DFT results

According to RPBE ΔSCF on r2SCAN+rVV10 geometries, a Hf atom (in Cl3Hf; bonded to 3 Cl, and to 2 O of the surface) of reacted HfCl4 (split into Cl3Hf (on O and W) and Cl (on W)) on W(110)-(2×1)-O (θ = 1/2, 3-fold hollow sites) (coverage 0.88 per nm²) (remark: its lab check passed, but had no case like this; its calibration, in a metal, may not carry over; other products may be lower; less sure for a transition metal in a compound) has a Hf 4f7/2 core-level binding energy (CLBE, Fermi-level reference, aligned to one measured peak) of 16.37 eV.

At the rev-vdW-DF2 level, the band of the symmetric C-H stretch of CH3 bonded to N (one mode per cell) at the reacting site after the step SiMe3(NMe2) → SiMe3* + NMe2* on adsorbate-free monoclinic ZrO$_{2}$($\bar{1}$11) (1.3 nm² cell) (remark: not checked against measurements; the product may have lower forms) shows a per-cell infrared absorption intensity for light polarized normal to the surface of 13 km/mol.

At the RPBE on rescaled rev-vdW-DF2 geometries level, near-surface diffusion of atomic O into the Pd(111) slab (the most weakly bound atom of an adsorbed layer of 10.1 O atoms/nm² (6 per cell), with the others left on the surface, from its most stable site on the surface to that up to 2.15 Å deep) (remark: not checked against measurements; the highest saddle may be that of a move along the surface; the saddle leads to a state with another adatom moved) shows an E$_{a}$ (overall, without ZPE) of 0.55 eV.

According to ωB97M-V/SMD//B3LYP-D4 with 12 explicit outer waters, aqueous-phase [Ge(C$_{2}$H$_{4}$NO$_{2}$)$_{2}$(OH)$_{3}$]− (octahedral, singlet, ligand bound by 2 amine N and 1 carboxyl O; ligand, in any protonation state: glycinate) has a summed IAO partial charge of the outer waters of -0.54 e.